[ωB97X-D3(BJ)] intermediate of the gas-phase ligand exchange Sc(N(CH3)2)3 + AlCl3 → Sc(N(CH3)2)2Cl + Al(N(CH3)2)Cl2, singlet, with both the old and the new bonds: d(Al–N) for the bond formed by the reaction = 1.88 angstrom, aluminum-nitrogen bond order from Mayer analysis for the bond that the reaction forms = 0.76